Computed values

When RuF2I2 (#65) is calculated with r2SCAN+rVV10 (remark: not the ground state; doubtful: it relaxed to a cell whose proportions differ from the given one's by over 8%), the electron effective mass is 1.16 m0.

When SnTl2F6 (#225) is calculated with r²SCAN, the electron effective mass is 0.64 m0.

We ran r²SCAN on Ca2Ta2O7 (Fd-3m) (-2% biaxial strain in the (001) plane) and found that its electron effective mass is 0.68 m0.

We ran MS0 on Sr3BaS4 (#123) and found that its electron effective mass is 0.46 m0.